Computed values

C6H3F5O3Se (P-1), P = 1.5 GPa; HSE06+D3(BJ) (remark: without LO-TO splitting); maximum zone-center phonon frequency (no LO-TO splitting): 3420 cm^-1
NdOI (P4/nmm); rVV10 (remark: doubtful); hole conductivity effective mass (directional harmonic mean): 6.288 mₑ
Cs2FeF5 (P4/mmm); DFT-r2SCAN; calculated band gap: 2.4 eV
Nb12O29 (C2/m), -0.8% (100) biaxial strain; DFT (LDA); density of states N(E) averaged over approximately EF ± 0.4 eV: 0.171 states/eV per atom
Au4CoGa (Cmmm); PBEsol+DMFT; maximum long-time d-shell magnetic moment in the paramagnetic phase: 1.625 Bohr magnetons; largest instantaneous d-electron local moment: 1.851 Bohr magnetons; mass enhancement factor: 5.469
Ag6AsPS6 (R3), P = 1.5 GPa; DFT-PBEsol; mean atomic volume: 19 A^3/atom
KCN (Cc), at 1.5 GPa; mTASK; calculated band gap: 7.4 eV
Na8SF6 (R-3), on the lattice of Ag8SF6; SCAN; calculated minimum direct band gap: 3.366 eV
LaIrSn2 (Cmcm), in the LaIrGa2 lattice; optB86b-vdW; density of states N(E) averaged over approximately EF ± 0.2 eV: 0.421 states/eV per atom
RbTlSc2S4 (P-6m2); TM; mean atomic volume: 23 A^3/atom
C32H30O8S2 (P-1), at 1 GPa; HSE06+D3(BJ) (remark: doubtful: the cell isn't fully relaxed); calculated band gap: 1.2 eV
Sr2AsI (R-3m); DFT-HSE06; effective mass of electrons: 0.42 mₑ
As2SSe2 (R-3m), +2.4% strain along [11-20], no Poisson relaxation; rev-vdW-DF2; elastic strain energy: 4.447 meV atom⁻¹; stress along the uniaxial loading direction (positive for tension): 2.690 GPa
Ca2GeS4 (P2_1/m), +2.4% [001] uniaxial strain; revPBE0; calculated minimum direct band gap: 4.207 eV
BiAsTe (Pnma); vdW-DF2; calculated minimum direct band gap: 0.317 eV
IrRh2Pt12 (I4/m), at 10 GPa; SevenNet-0 (machine-learned potential); mean atomic volume: 15 A^3/atom